First-principles data

According to DFT (PBE), HfGeO4 (space group Cmmm) (+3.6% shear strain between [001] and [100]) has an energy relative to the unstrained cell of 6.835 meV/atom and a shear stress of 5.310 GPa.
At the PET-OMat-S (machine-learned potential) level, Hf2ZrNbO8 (space group Amm2) (+0.75% uniaxial strain along [100]) shows an energy relative to the unstrained cell of 0.406 meV/atom and a uniaxial stress, positive in tension of 1.599 GPa.
According to rigid-ion Morse (force field), cubic BaTiO3 (space group Pm-3m) (+2.4% biaxial strain in the (001) plane, other dimensions held) has an energy relative to the unstrained cell of 15.19 meV/atom and a mean in-plane stress, positive in tension of 7.407 GPa.
At the bond-order (force field) level, ZnCdTe<sub>2</sub> (space group R3m) (+3.6% [1-100]/[0001] shear strain) shows an energy relative to the unstrained cell of 2.568 meV/atom and a shear stress of 0.738 GPa.
At the PBE+D3(BJ) level, Sn<sub>3</sub>TiS<sub>3</sub>Se<sub>5</sub> (space group P3m1) (-0.5% equibiaxial strain in (0001)) shows an energy relative to the unstrained cell of 0.516 meV/atom and a mean in-plane stress, positive in tension of -0.668 GPa.
At the DFT (PBEsol) level, GeSi2O6 (space group C2) (+2% uniaxial strain along [001]) shows an energy relative to the unstrained cell of 1.371 meV/atom and a uniaxial stress, positive in tension of 1.756 GPa.
At the GFN1-xTB (tight binding) level, wurtzite boron nitride (-1% equibiaxial strain in (10-10)) shows an energy relative to the unstrained cell of 3.829 meV/atom and a mean in-plane stress, positive in tension of -10.58 GPa.
According to DFT (PBEsol), PtNi (space group P-6m2) (under uniaxial strain of +3.6% in the [0001] direction, other dimensions fixed) (remark: doubtful) has an energy relative to the unstrained cell of 17.34 meV/atom.
At the PET-MAD-S 1.6 (machine-learned potential) level, Nb<sub>2</sub>ZrHfO<sub>8</sub> (space group P-4m2) (+2% equibiaxial strain in (001)) shows an energy relative to the unstrained cell of 15.30 meV/atom and a mean in-plane stress, positive in tension of 11.16 GPa.
At the DFT (PBEsol) level, zinc-blende silicon carbide (+1% equibiaxial strain in (111)) shows an energy relative to the unstrained cell of 3.691 meV/atom and a mean in-plane stress, positive in tension of 5.677 GPa.
At the DFT (PBEsol) level, NiRuSi<sub>2</sub> (space group P2<sub>1</sub>) (under uniaxial strain of +1.6% in the [001] direction) shows an energy relative to the unstrained cell of 2.213 meV/atom and a uniaxial stress, positive in tension of 3.756 GPa.
At the rev-vdW-DF2 level, ScGe<sub>2</sub>SbSe<sub>5</sub> (space group P3m1) (under uniaxial strain of +3% in the [1-100] direction) shows an energy relative to the unstrained cell of 3.695 meV/atom and a uniaxial stress, positive in tension of 1.471 GPa.